According to r²SCAN, PS3Y4 (space group Cmmm) has a ⟨V_Bader⟩(Y) of 15.2 Å^3, a ⟨V_Bader⟩(P) of 29.4 Å^3 and a ⟨V_Bader⟩(S) of 27.5 Å^3.